## NiSi2 (space group Fm-3m), N trapped at a vacancy of Si, N next to 3 Si and 1 Ni, including the vacancy's formation, N taken from N2 gas, removed Si referred to the pure element
r2SCAN+rVV10 on rescaled r2SCAN geometries results
remark: not checked against measurements
solution energy without ZPE correction: 1.56 eV
E_sol incl. r2SCAN ZPE: 1.60 eV

## an extra Co atom in phosphosilicate glass with one P to eight Si, charge 0, mean over cells' lowest sites
r2SCAN+rVV10 on r2SCAN geometries results
remark: not checked against measurements; the glass is a bond-switching model
incorporation energy with respect to bulk Co: 2.39 eV
solution energy relative to an isolated Co atom: -2.50 eV